First-principles data

ferroelectric LiNbO3 (space group R3c, #161), palladium substituting for niobium (Pd(Nb)) | r²SCAN with HSE06 band edges (remark: a further charge may be stable) | maximum stable charge state 2 e
cubic Sc2O3, lead substituting for scandium (Pb(Sc)), lattice site of multiplicity 8 and Wyckoff letter a, bonded to 6 O, bond lengths averaging 2.12 Å | r²SCAN with HSE06 band edges (remark: this method missed its lab check) | maximum stable charge state 1 e | minimum stable charge state -1 e
InN, lithium substituting for indium (Li(In)) | r²SCAN with HSE06 band edges (remark: this method missed its lab check) | maximum stable charge state 2 e | minimum stable charge state 0.00 e
cubic Al4Sb3As (space group P-43m, #215), cadmium substituting for aluminum (Cd(Al)), chemically ordered alloy | HSE06 (remark: a further charge may be stable; not checked against measurements) | maximum stable charge state 0.00 e | minimum stable charge state -1 e